First-principles data

Task: estimate the SevenNet-0 (machine-learned potential) result for Ba₃La (space group P6̄m2, hexagonal) (keeping the Ba₃Sr lattice).
Answer: lowest zone-center optical phonon frequency (negative if imaginary) 19.04 cm-1

Task: estimate the PBEsol result for CdSnSe₂ (space group P4/mmm, tetragonal) (keeping the PbSnSe₂ lattice).
Answer: lowest zone-center optical phonon frequency (negative if imaginary) -50.32 cm-1

Q: What does PET-MAD-S 1.6 (machine-learned potential) give for Mg₇Ga (space group Fm3̄m, cubic)?
A: The lowest zone-center optical phonon frequency (negative if imaginary) is 93.51 cm-1.

Q: What does LDA give for ordered Cd₀.₂Zn₀.₈Te₀.₈S₀.₂ (space group I4̄, tetragonal)?
A: The lowest zone-center optical phonon frequency (negative if imaginary) is 58.80 cm-1.

Q: What does PET-MAD-S 1.6 (machine-learned potential) give for AgZr₃ (space group I4/mmm, tetragonal)?
A: The lowest zone-center optical phonon frequency (negative if imaginary) is 88.46 cm-1.

Q: What does LDA give for KCuS (space group Cmcm)?
A: The lowest zone-center optical phonon frequency (negative if imaginary) is 57.55 cm-1.

Task: estimate the r2SCAN result for YRuSi (space group P4/nmm, tetragonal) (keeping the YFeSi lattice).
Answer: lowest zone-center optical phonon frequency (negative if imaginary) 150.7 cm-1

Q: What does PBEsol give for SrZn₂MgGa (space group I4mm, tetragonal)?
A: The lowest zone-center optical phonon frequency (negative if imaginary) is 16.11 cm-1.

Task: estimate the r2SCAN result for InB₃N₄ (space group Pm, monoclinic).
Answer: lowest zone-center optical phonon frequency (negative if imaginary) 141.4 cm-1

Q: What does r2SCAN give for Sn₃AsO₄F₃ (space group R3, rhombohedral)?
A: The lowest zone-center optical phonon frequency (negative if imaginary) is 58.27 cm-1, the average high-frequency dielectric constant is 3.467, the n∞ (orientational average) is 1.862 and the signed birefringence (nε − nω) is 0.027.

Q: What does LDA give for Sn₂ClF₅ (space group I4mm, tetragonal)?
A: The lowest zone-center optical phonon frequency (negative if imaginary) is -47.88 cm-1.

Task: estimate the rVV10 result for Cu₂TeBr₆ (space group R3̄, rhombohedral) (-1.2% [11̄00] uniaxial strain).
Answer: lowest zone-center optical phonon frequency (negative if imaginary) 41.29 cm-1

Task: estimate the PET-MAD-S 1.6 (machine-learned potential) result for Ga₄Al₃NAs₆ (space group R3m, rhombohedral) (keeping the Ga₄Al₃NP₆ lattice).
Answer: lowest zone-center optical phonon frequency (negative if imaginary) 34.72 cm-1

Q: What does r2SCAN give for MoCu₃ (space group Pmmn, orthorhombic) (keeping the MoNi₃ lattice)?
A: The lowest zone-center optical phonon frequency (negative if imaginary) is 110.1 cm-1.

Q: What does HSE06 give for Hg₂Al (space group P2₁/m, monoclinic) (keeping the Ag₂Al lattice)?
A: The lowest zone-center optical phonon frequency (negative if imaginary) is 36.86 cm-1.

Task: estimate the r²SCAN+D3(BJ) result for ordered InSBr₀.₅I₀.₅ (space group Pmm2, orthorhombic).
Answer: lowest zone-center optical phonon frequency (negative if imaginary) 50.85 cm-1